Calculated properties

- Hf2Ir2Co2ZnIn (space group #115): PET-OMat-S (machine-learned potential) softest optical mode frequency at q = 0 (negative if unstable) 83.29 cm⁻¹
- Fe2WMoS8 (space group #44): rev-vdW-DF2 density of states within about 0.4 eV of the Fermi energy 0.326 states/eV per atom, spin polarisation in the vicinity of the Fermi level -16.52 %, maximum atom-resolved spin moment 1.294 Bohr magnetons